First-principles data

cubic CuCoP (space group F-43m), lattice fixed to that of CoCuAs by LDA+SOC => N(E) within ~0.2 eV of EF 0.940 states/eV per atom, maximum local spin moment 0.001 Bohr magnetons
orthorhombic Ni5CoFe2 (space group Pmmm) by PET-OMat-S (machine-learned potential) => VRH shear modulus G 95.31 GPa, Young's modulus E in the Hill approximation 241.9 GPa, polycrystalline Poisson's ratio ν (Hill average) 0.269, vL (polycrystal) 5.870 km/s, transverse sound velocity vt of the polycrystalline aggregate 3.299 km/s, θD^el 491.4 K
monoclinic ordered Cs0.5K0.5O (space group C2/c) by PBEsol => directional harmonic mean hole mass ⟨1/mh*⟩⁻¹ 3.504 m₀
tetragonal Al4IrRh3 (space group P4/mmm), (110)-plane biaxial strain: +2% by CHGNet 0.3.0 (machine-learned potential) => mean atomic volume 13.9 A^3/atom